Crystal, Space group, Theory, Net magnetic moment [μB/atom]
hexagonal Mn₅Si₃, #193, vdW-DF2, 1.46